MnPt4Ni5(110) slab (P4/m), 8.4 Å thick film by DFT-HSE06 => magnetic moment 1.12 μB/atom
Fe3N2 (Pnma) by DFT-r2SCAN => magnetic moment 1.67 μB/atom
NbCo3 (R-3m), (0001) surface, 14.4 Å film by DFT-PBEsol => magnetic moment 0.29 μB/atom
Fe4ZnGa(110) slab (C2/m), 3.5 Å thick film by HISS => magnetic moment 2.15 μB/atom
Mn5Ga6 (Immm) by r²SCAN+rVV10 => magnetic moment 1.46 μB/atom
KUO3 (Pm-3m) by LDA+U+SOC => magnetic moment 0.12 μB/atom
MnFe7B8 (Cm) by DFT-r2SCAN => magnetic moment 0.88 μB/atom
Co5Cu(11-20) slab (P-6m2), 7.4 Å thick film by DFT-PBEsol => magnetic moment 1.40 μB/atom
Co4PdNi (Amm2), (010) surface, 7.6 Å film by DFT-r2SCAN => magnetic moment 1.45 μB/atom
CuRhCo12Pd2 (Imm2) by BEEF-vdW => magnetic moment 1.37 μB/atom
NiCu5(10-10) slab (P-3m1), 6.5 Å thick film by DFT-r2SCAN => magnetic moment 0.09 μB/atom
Cs2AuMnBr6 (I4/mmm), (100) surface, 15.4 Å film by DFT-PBEsol => magnetic moment 0.40 μB/atom
FeCo3Ni4 (R3m), (11-20) surface, 3.7 Å film by DFT-r2SCAN => magnetic moment 1.53 μB/atom
Hf3Mn2Fe (P4/mmm) by DFT-PBEsol => magnetic moment 0.21 μB/atom
NdCo2As2 (I4/mmm) by DFT-HSE06 => magnetic moment 0.99 μB/atom
FeCo2Ni2(11-20) slab (R3m), 6.1 Å thick film by DFT-PBEsol => magnetic moment 1.51 μB/atom
CoNi4Cu3 (P3m1) by DFT-HSE06 => magnetic moment 0.70 μB/atom
ScZrRuFe(110) slab (F-43m), 4.5 Å thick film by DFT-r2SCAN => magnetic moment 0.49 μB/atom
VCrGe2O8 (Imm2) by DFT-r2SCAN => magnetic moment 0.25 μB/atom
MgTmSn (I4/mmm) by DFT-r2SCAN => magnetic moment 0.52 μB/atom
Fe3Al2(010) slab (Fdd2), 6.1 Å thick film by HISS (remark: doubtful: the cells may differ in a second way, such as a distortion that only some of them made, so their differences needn't come from the stated change) => magnetic moment 1.66 μB/atom
Ba3IrO6 (C2/m) by DFT (LDA) => magnetic moment 0.21 μB/atom
MgLa2VO6(11-20) slab (R-3), 5.5 Å thick film by DFT-HSE06 => magnetic moment 0.10 μB/atom
CdCl2-type CoCl2, isolated sheet, 2 layers thick by DFT-HSE06 => magnetic moment 1.00 μB/atom
Co7Pt (Immm) by DFT-PBEsol => magnetic moment 1.48 μB/atom
MoBiO4(010) slab (Pnc2), 8.1 Å thick film by DFT (LDA) => magnetic moment 0.16 μB/atom
MgSc2MnO6(11-20) slab (R-3), 10.5 Å thick film by HSEsol => magnetic moment 0.30 μB/atom
MnWFeB2 (Cmmm) by PBEsol+SOC => magnetic moment 0.42 μB/atom
Hf3Si, (111) film, about 7 Å thick, with Ti for the outermost Hf by DFT-HSE06 => magnetic moment 0.91 μB/atom
Co3PdNi6 (P21/m), (010) surface, 5.2 Å film by HISS => magnetic moment 1.22 μB/atom
SmAu2Si2(100) slab (I4/mmm), 4.3 Å thick film by DFT-HSE06 => magnetic moment 1.27 μB/atom
La2Fe2O3S2(100) slab (I4/mmm), 3.9 Å thick film by DFT-HSE06 => magnetic moment 0.89 μB/atom